Computed values

At the HSE06 level, K2TeI3Br (Fmm2) shows a mass per unit volume of 3.577 g/cm3, an average distance from each atom to its closest neighbor of 3.093 Å, a unit-cell edge length a of 9.136 Å, a cell length b of 11.26 Å, a cell length c of 12.03 Å and an average distance between each I atom and its closest neighbour of 2.949 Å.